First-principles data

Crystal & Space group & Case & Method & Remark & Result \\
\hline
beta-V$_2$N & P$\bar{3}$1m & dilute limit of Cu doping & r2SCAN & it replaces V; with a chemical potential of -0.57 eV for the replaced atom & solution energy relative to the elemental solute 2.20 eV \\
Mo$_2$C & P$\bar{3}$1m & dilute limit of Cu doping & r2SCAN & it replaces Mo; with a chemical potential of -0.02 eV for the replaced atom & solution energy relative to the elemental solute 1.35 eV \\
CoSn-type FeSn & - & dilute limit of S doping & r2SCAN & it replaces Sn; with a chemical potential of 0.0 eV for the replaced atom & solution energy relative to the elemental solute -0.37 eV \\
Y$_3$Cu$_4$Ge$_4$ & Immm & dilute limit of As doping & r2SCAN & it replaces Ge; with a chemical potential of -0.69 eV for the replaced atom & solution energy relative to the elemental solute -1.28 eV \\
WC-type MoN & - & dilute limit of In doping & r2SCAN & it replaces Mo; with a chemical potential of 0.0 eV for the replaced atom & solution energy relative to the elemental solute 2.31 eV \\
HfNi4P2 & P42/mnm & dilute S solute & r2SCAN & it replaces P; with a chemical potential of -1.81 eV for the replaced atom & solution energy relative to the elemental solute -0.89 eV \\
1T-TiSe2 & P-3m1 & dilute Zn solute & r2SCAN+rVV10 & it replaces Ti; with a chemical potential of -3.91 eV for the replaced atom & solution energy relative to the elemental solute -0.13 eV \\
C49 HfGe$_2$ & - & dilute limit of Ag doping & r2SCAN & it replaces Ge; with a chemical potential of -0.06 eV for the replaced atom & solution energy relative to the elemental solute 0.24 eV \\
Y2Ir2O7 & Fd-3m & dilute Cu solute & r2SCAN & it replaces Y; with a chemical potential of -8.17 eV for the replaced atom & solution energy relative to the elemental solute 0.00 eV \\
TiCoSi & Pnma & dilute limit of Cr doping & r2SCAN & it replaces Ti; with a chemical potential of -1.33 eV for the replaced atom & solution energy relative to the elemental solute -0.09 eV \\
Au & - & dilute limit of Ti doping & r2SCAN & it replaces Au & solution energy relative to the elemental solute -1.10 eV; solution energy at the solubility limit 0.43 eV; solute-induced volume change -1.4 Å³ per solute atom; magnetic moment of the solute atom 0.7 Bohr magnetons; strongest solute–vacancy binding energy among neighboring sites -0.14 eV \\
V$_5$Se$_4$ & C2/m & dilute limit of Ni doping & r2SCAN & it replaces V; with a chemical potential of 0.0 eV for the replaced atom & solution energy relative to the elemental solute 0.98 eV \\